DFT-PBE gives the (0001) surface of hcp Co (space group P63/mmc) (5.9 Å film) (remark: doubtful: it includes the strain energy of another functional's geometry) a specific surface energy of 2.15 J/m². As measured, Co (β (HCP), P63/mmc) has a mean surface energy of 2.1 J/m².
LAK predicts that the (001) γ-lithium metaaluminate surface (4.7 Å thick film) has a VBM depth below vacuum of 6.43 eV.